DFT results

compound	space group	case	functional	remark	volume [Å³ per atom]
SnGe4Se4Te	R3m	-1.5% biaxial strain in the (0001) plane	DFT (LDA)	doubtful: it relaxed to a cell whose proportions differ from the given one's by over 8%	22.9